| crystal | space group | system | functional | remark | γ$_{surf}$ [J m-2] |
|---|---|---|---|---|---|
| Ni$_{2}$V$_{2}$NbTa | Amm2, orthorhombic | (120) face, without spin polarization | DFT (r2SCAN) | - | 2.86 |
| AgLa$_{3}$SiS$_{7}$ | P6$_{3}$, hexagonal | (30$\bar{3}$1) face | DFT (r2SCAN) | perhaps lowered by a distortion | 0.69 |
| CuZr$_{4}$Si | P4/mcc, tetragonal | (332) face | DFT (r2SCAN) | - | 1.89 |
| La3ZnAlS7 | P63 | (20-21) surface | DFT (r2SCAN) | - | 0.70 |